DFT results

With DFT (PBEsol), we obtain for HfO2 (Pca2₁) doped with Ce at 6.25% of the cation sublattice ((111) film, 0% biaxial strain, Hf30Ce2O64 SQS cell, single domain, axis 1 = long axis, axis 3 ∥ P (fluorite reference)) (remark: not checked against measurements) an elastic stiffness constant C44 of 88 GPa, an elastic stiffness constant C55 of 86 GPa and an elastic stiffness constant C66 of 125 GPa.